Simulation summary

Task: estimate the r2SCAN+rVV10 result for wz-AlN:Ga,Gd with 4.17% Ga and 4.17% Gd as percentages of all cation sites (no applied stress, one SQS realization with cell contents Al44Ga2Gd2N48, uniformly poled (one domain)).
Answer: frozen-ion piezoelectric stress coefficient e33 -0.48 C/m2, piezoelectric tensor component e33, internal-displacement contribution 1.98 C/m2 and clamped-ion elastic stiffness constant c33 455 GPa

Task: estimate the r2SCAN+rVV10 result for wurtzite GaN with Ca on 4.17% of the cation sites and Sn on 4.17% of the cation sites (stress-free, one quasi-random Ga44Ca2Sn2N48 cell, single domain).
Answer: frozen-ion piezoelectric stress coefficient e33 -0.84 C/m2, piezoelectric tensor component e33, internal-displacement contribution 1.72 C/m2 and clamped-ion elastic stiffness constant c33 436 GPa